MS2 run on AlGaAs2 [Cm] finished: mixing enthalpy with respect to P63mc GaAs and P63mc AlAs = 1.342 meV/atom